DFT results

PBEsol on r2SCAN+rVV10 geometries run on free-standing (101) slab of tetragonal (P42/nmc) Hf0.5Zr0.5O2 with 6 cation layers, indexed on a 3.6 × 3.6 × 5.2 Å cell, Hf and Zr in alternate planes, with 2 H2O taken up on each face, doped with 2 Y for Hf and 1 O vacancy per 45 Å² cell, dopants in the middle layers (remark: not checked against measurements) finished: solution energy (taking up bixbyite Y2O3 and giving off monoclinic HfO2) = -0.297 eV per Y
LDA on r2SCAN+rVV10 geometries run on m-ZrO2 (-111) slab in vacuum (P21/c, 6 cation layers), 2×1 surface cell, unpassivated surfaces, 2 Y_Zr and 1 V_O per 89 Å² supercell, dopants in the first (outermost) cation layer (remark: not checked against measurements) finished: solution energy (taking up bixbyite Y2O3 and giving off monoclinic ZrO2) = -0.444 eV per Y, change on doping in the vacuum-level step (face near the dopants minus far face) = -0.47 eV